DFT results

We ran r2SCAN meta-GGA on FeTiN₂ in Pmma and found that its total magnetic moment per atom is 0.00 μB per atom.
We ran r2SCAN meta-GGA on Ba₂Sr₃O(O₂)₄ in I4/mmm and found that its volume is 15.7 Å³/atom.
We ran r2SCAN meta-GGA on Ti₂Fe₂Os₂AlSb in P4̄m2 and found that its E_f is -0.36 eV atom⁻¹.
When the (100) surface of Nb4Pt4In3Ga in Pmm2 is calculated with r2SCAN+rVV10, the surface energy σ is 1.75 J/m2.
When BaRuP₂O₇ in P2₁/c is calculated with r2SCAN+rVV10, the E_f is -2.33 eV atom⁻¹.
We ran r2SCAN+U on CuVO3 in R3c (no spin) and found that its density ρ is 5.45 g cm⁻³.
We ran r2SCAN meta-GGA on LuHf₂ZrC₂N₂ in Pmma and found that its total magnetic moment per atom is 0.00 μB per atom.
We ran r2SCAN meta-GGA on the (011̄) face of LiCu₁₅InB₁₅S₃₂ in P1 and found that its surface energy σ is 0.40 J/m2.